| Crystal | Symmetry | Functional | Result |
|---|---|---|---|
| Nb12PtAu3 | Pmmm | DFT-r2SCAN | Fermi-level DOS including spin-orbit effects 1.45 per eV per atom |
| monoclinic Mg2Pt4Cu3 | C2/m, No. 12 | DFT-r2SCAN | Fermi-level DOS including spin-orbit effects 0.32 per eV per atom; atomisation energy per atom including spin-orbit effects 4.40 eV atom⁻¹ |